DFT-PBEsol gives the band of the O-H stretch of weakly hydrogen-bonded OH bonded to Si (the higher in wavenumber of 2 such; 2 modes per cell) at the reacting site before the step Hf-O-H* + ZrCl4 → Hf-O-ZrCl3* + HCl (earlier: HfCl4 binds at O-H and loses Cl as HCl, then H2O replaces the grafted group's Cl with OH, releasing HCl (three times)) on hydroxylated α-cristobalite SiO2(101) (single silanols, 4.9 OH/nm²) (1.6 nm² surface cell) (remark: not checked against measurements; rough, from few k-points) a total in-plane IR intensity per cell (both components added) of 670 km/mol.